First-principles data

orthorhombic NaCoTiO4 (space group Pmmn, no. 59)
functional: r²SCAN
formation energy: -2.32 eV per atom

Na3MgAlSnO6 (space group C2)
functional: r²SCAN
formation energy: -2.37 eV per atom